At the r2SCAN on HSE06 geometries level, Sc on Ga's site next to a vacancy of N in wurtzite GaN [P63mc] (charge -1, spin 1, about Cs symmetry) (remark: the ground state is unsure) shows a sum of Ga atomic spin populations of 0.92 electrons, a sum of N atomic spin populations of 0.62 electrons and a sum of Sc atomic spin populations of 0.46 electrons.
According to DD-PBE0 on HSE06 geometries, the (Ti$_{\mathrm{Ga}}$ + Li$_{\mathrm{Ga}}$) complex in beta-gallium oxide [C2/m] (q = +2, S = 3/2, at the Ga site with 4 O neighbors (avg. 1.84 Å) and the Ga site with 6 O neighbors (avg. 2.00 Å), approximately Cs symmetry) (remark: the ground state is unsure) has a sum of Ga atomic spin populations of -0.06 electrons, a sum of Li atomic spin populations of -0.01 electrons, a sum of O atomic spin populations of 3.06 electrons and a sum of Ti atomic spin populations of 0.00 electrons.